| crystal | case | theory | remark | result |
|---|---|---|---|---|
| atomic H on AlCl-precovered (6.6 nm⁻²) Al/Co-terminated CoAl(110) | A = 0.91 nm² | r²SCAN+rVV10//rev-vdW-DF2 | the same calculation in rev-vdW-DF2 missed its lab check on clean surfaces; the slab's lower magnetic state isn't used | formation energy (against H2(g)) -0.72 eV; change in adsorption energy from the clean surface (positive if weaker) 0.13 eV |
| unimolecular gas-phase decomposition of ZrCl₄(C₂H₄) to ZrCl₄ + C₂H₄ | - | CCSD(T)//ωB97X-D3(BJ) | not checked against measurements | bond dissociation energy at 0 K 0.19 eV |
| SiH₄* + Br* → SiH₃* + HBr* step on Si-terminated MoSi₂(112) (tetragonal phase) at 6.5 nm⁻² Br precoverage | A = 1.24 nm² | rev-vdW-DF2 | this method missed its lab check on clean surfaces' barriers; the surface itself rearranges; the layer has a lower arrangement that the search missed; the layer rearranges into a higher form than its reference, and a lower one may exist | activation barrier from the separately adsorbed reactants 2.07 eV |
| amorphous In-Ga oxide (In:Ga = 1:1) | H atom (of a hydroxyl; nearest O at 1.007 and 1.60 Å; its O has Ga at 1.92 Å (which has 4 O), In at 2.14 Å (5 O)) at interstitial H (charge -1; as a hydroxyl; nearest metals Ga at 2.3 Å, Ga at 2.5 Å, In at 2.5 Å, In at 3.2 Å and In at 3.2 Å) | DFT-r2SCAN | such values missed their lab check, which had only other elements; a learned potential made the glass; metals trap two of the electrons, and in HSE06 such forms are almost never as stable as charge +1; includes a lasting rearrangement of the glass | quadrupole coupling C_Q of ²H 0.171 MHz; field-gradient asymmetry η 0.18 |